{"compound": "KAuS2O8", "space_group": "P-1", "method": "DFT-PBEsol", "ΔEf [eV per atom]": -1.32}
{"compound": "Ta3TiMn8Ga4", "space_group": "Pm-3m", "method": "DFT-r2SCAN", "remark": "doubtful", "ΔEf [eV per atom]": -0.20}
{"compound": "Mo2PtNiSi2", "space_group": "F-43m", "method": "PET-OMat-S (machine-learned potential)", "ΔEf [eV per atom]": 0.04}
{"compound": "ScFeCr2O6", "space_group": "R3", "method": "MS-PBEl", "remark": "not the ground state; doubtful: it includes the strain energy of another functional's geometry", "ΔEf [eV per atom]": -2.22}
{"compound": "Fe3Rh", "space_group": "Fm-3m", "method": "DFT-PBEsol", "ΔEf [eV per atom]": 0.03}
{"compound": "CuInSn", "space_group": "R-3m", "method": "DFT-r2SCAN", "ΔEf [eV per atom]": -0.01}
{"compound": "C3H5AuFAs", "space_group": "P21/m", "method": "r²SCAN+D4+SOC", "ΔEf [eV per atom]": 0.00}
{"compound": "SrRh2SiGe", "space_group": "P4/nmm", "method": "MS1", "remark": "doubtful: it includes the strain energy of another functional's geometry", "ΔEf [eV per atom]": -0.75}